{"formula": "Sc2AsP", "sg": "P4/mmm", "xc": "r²SCAN", "remark": "doubtful: it includes the strain energy of another functional's geometry", "alloy formation enthalpy from the Fm-3m parent compounds ScAs and ScP [meV atom⁻¹]": 10.89}